With HSE06, we obtain for Zn₂GaCr₃Se₈ (zinc gallium chromium selenide) (R-3m) a highest magnetic moment on any atom of 3.00 Bohr magnetons, a magnetic polarization J of 0.00 T and an energy of the lowest non-ferromagnetic order relative to the ferromagnetic state of -9 meV per magnetic atom.

With AFQMC on cohesion (against r2SCAN+rVV10), we obtain for CsLiCl₂ (cesium lithium chloride) (P4/nmm) a change in cohesive energy on going from DFT to auxiliary-field QMC of -0.02 eV/atom.

Calculations on α-SnO (P4/nmm) with HSE06 yield a computed band gap of 0.3 eV. Experiment gives it a band gap of 0.7 eV (indirect, optical absorption).

Calculations on Ca1 O6 Si2 V1 (C2/c) with r2SCAN+U yield a highest magnetic moment on any atom of 2.23 Bohr magnetons, a magnetic polarization J of 0.00 T and an energy of the lowest non-ferromagnetic order relative to the ferromagnetic state of -71 meV per magnetic atom.

With r2SCAN, we obtain for intermetallic Sc₂Mn₃Fe (Cmcm) (remark: the magnetic order is undecided) a highest magnetic moment on any atom of 3.37 Bohr magnetons, a magnetic polarization J of 0.42 T, a magnitude of the spin polarization at the Fermi level of 1 % and an energy of the lowest non-ferromagnetic order relative to the ferromagnetic state of -130 meV per magnetic atom.

With r2SCAN, we obtain for MgGa₂SnN₄ (magnesium gallium tin nitride) (I-42m) a ρ_calc of 5.59 g/cm3, an energy relative to competing phases of 44 meV per atom and an atomization energy per atom of 4.26 eV/atom.

Calculations on the (001) face of MgCd₂ZnTe₄ (magnesium cadmium zinc telluride) (I-4) with r2SCAN+rVV10 yield an E_surf of 0.6 J/m2.

Calculations on intermetallic Ca₂MnPt₂ (Immm) with r2SCAN yield a shear modulus G of 37 GPa and a Young modulus of 96 GPa.

Calculations on Cu₂MoSe₄ (copper molybdenum selenide) (I-42m) with r2SCAN yield a bulk elastic modulus of 22 GPa.

Calculations on intermetallic Ni₃In₇ (Im-3m) with r2SCAN yield a ρ_calc of 8.40 g/cm3, an energy relative to competing phases of -17 meV per atom, an atomization energy per atom of 3.25 eV/atom and a density of states at the Fermi level of 0.21 per eV per atom.

With r2SCAN, we obtain for Co₂MnGe (cobalt manganese germanide) (Pmn2₁) a highest magnetic moment on any atom of 3.47 Bohr magnetons, a magnetic polarization J of 1.61 T and a magnitude of the spin polarization at the Fermi level of 29 %. Experiment gives Co2MnGe (L21, Fm-3m) an ordered moment of 3.6 μB (for Mn) and a saturation magnetisation of 1.259 T.

Calculations on Sr₂SnS₅ (strontium tin sulfide) (P2₁2₁2) with HSE06 yield a computed band gap of 2.0 eV. Experimentally, Sr2SnS5 (monoclinic) has a band gap of 2.38 eV.

With HSE06, we obtain for K₂CoO₂ (potassium cobalt oxide) (P2₁/c) a computed E_g^dir of 3.65 eV.

Calculations on the (121) face of BeCdSn₂P₄ (beryllium cadmium tin phosphide) (I-4) with r2SCAN+rVV10 yield an E_surf of 0.9 J/m2.

Calculations on La₃VO₆ (lanthanum vanadium oxide) (Cmc2₁) with HSE06 yield a computed band gap of 2.6 eV.

With r2SCAN, we obtain for La₃BiO₇ (lanthanum bismuth oxide) (Cmcm) a decomposition energy per O₂ released of 2.23 eV per molecule and a relative mass loss Δm/m_0 for the first O₂ release step of 2.2 %.